At the r2SCAN level, PtGeTe [No. 198] shows a volume of 20.8 Å^3/atom.